crystal & system & theory & average nearest-neighbour interatomic distance [angstrom] & film thickness (nucleus to nucleus) [angstrom] & minimum atomic pair distance r_min [angstrom] \\
\hline
(100) FeB-type HfSi surface & d_slab = 10.2 Å & PBEsol & 2.538 & 8.608 & 2.419 \\